Computed values

[SCAN+rVV10] Sc8P3Te3S [R-3m], neutral Sc vacancy (5-fold site), 30-atom cell, from the pure elements (remark: doubtful: it includes the strain energy of another functional's geometry): formation energy = 2.22 eV